DFT results

| Crystal | Space group | Case | Method | Remark | net magnetization [Bohr magnetons per atom] |
|---|---|---|---|---|---|
| VNbO4 | I-4m2 | spins alternating (110) planes | PBEsol | - | 0.0 |
| B2 MnNi | - | - | PW91 | not the ground state | 0.0 |
| CsScMnF6 | #74 | - | r2SCAN | - | 0.0 |
| Ge2VSbTe5 | P3m1 | +1% uniaxial strain along [11-20] | rev-vdW-DF2 | - | 0.2 |
| GaVS2Se2 | #6 | - | PBEsol | - | 0.0 |
| CaMnF4 | #140 | (001) biaxial strain, ε = -2.4% | PBE | - | 0.8 |
| double perovskite Ba2NiWO6 | - | - | revPBE | - | 0.2 |
| FeIrNi2 | Pmm2 | - | r2SCAN | - | 1.3 |
| NiMn2SnO6 | #146 | - | MS2 | - | 0.6 |
| Pb2FeTaO6 | #123 | - | PBEsol | not the ground state | 0.4 |
| Bi2RuFeO6 | #12 | - | SCAN | - | 0.6 |
| FeWS3Se | #156 | - | r2SCAN | - | 0.3 |